According to PET-OMat-S (machine-learned potential), Ir substituting for Rh in Zr2NbRh [P4/mmm] (1 in 8) has a substitution energy E_sub of -0.19 eV.
According to r2SCAN, Au at the Ag position (Au_Ag) in W4Ag [I4/m, #87] (site fraction 1/5) has a substitution energy E_sub of -0.75 eV.
At the MS-B86bl level, Ca at the Mg position (Ca_Mg) (4-fold site) in Mg3Nb6O11 [P-3m1, #164] (site fraction 1/6) (remark: doubtful: it includes the strain energy of another functional's geometry) shows a substitution energy E_sub of -0.18 eV.
According to r2SCAN, Li at the Pd position (Li_Pd) in Rh7Pd [Fm-3m, #225] (site fraction 1/4) has a substitution energy E_sub of -0.66 eV.
According to SevenNet-l3i5 (machine-learned potential), Pt at the Rh position (Pt_Rh) in Ca2Rh [Fm-3m, #225] (site fraction 1/16) has a substitution energy E_sub of -1.55 eV.
At the HSE06 level, P substituting for Te in kotulskite (PdTe) [P63/mmc] (1 in 16) shows a substitution energy E_sub of 0.74 eV.
At the r2SCAN level, Al at the In position (Al_In) in chalcopyrite InGaSb2 (site fraction 1/8) shows a substitution energy E_sub of 0.00 eV.
At the HSE06 level, Al at the Zn position (Al_Zn) (6-fold site) in Y2AuZn5 [P21/m, #11] (site fraction 1/20) shows a substitution energy E_sub of -0.19 eV.